First-principles data

crystal & system & theory & result \\
\hline
bare (110) surface of rutile TiO$_2$ & recoil ejection of Ti from the surface, 27.24 eV Ti recoil perpendicular to and away from the surface, site 1.44 Å below the outermost atom, 5 Ti–O surface bonds, cell area 1.15 nm², 0 K, one run & r²SCAN molecular dynamics & restoring force on Ti at 47.13 fs 3.66 eV/Å; restoring force on Ti at 57.1 fs 2.16 eV/Å; restoring force on Ti at 70.62 fs 1.18 eV/Å; restoring force on Ti at 85.46 fs 0.71 eV/Å \\
bare TiN(111), ending in Ti & recoil ejection of Ti from the surface, kick along the outward normal to the Ti atom, which has 3 Ti-N bonds to the surface and is outermost, 0.93 nm² cell at 0 K, one trajectory after a recoil of 7.34 eV & r²SCAN molecular dynamics & restoring force on Ti at 9.78 fs 3.33 eV/Å; restoring force on Ti at 21.21 fs 1.93 eV/Å; restoring force on Ti at 34.05 fs 0.90 eV/Å; restoring force on Ti at 45.49 fs 1.25 eV/Å; restoring force on Ti at 60.27 fs 1.48 eV/Å; restoring force on Ti at 73.88 fs 1.37 eV/Å \\